Calculated properties

Calculations on gaseous PdF(acac)⁺ (doublet, cation of: (acetylacetonato)fluoropalladium) with B2GP-PLYP-D3(BJ)//ωB97X-D3(BJ) yield an electronic energy of the quartet relative to the doublet of 0.52 eV. Calculations on gaseous CoCp(C4H6)⁻ (doublet, rearranged, anion of: (butadiene)(cyclopentadienyl)cobalt) with PBE0-D3(BJ)//ωB97X-D3(BJ) (remark: a ground state's spin is unsure) yield an electronic energy of the quartet relative to the doublet of 0.15 eV.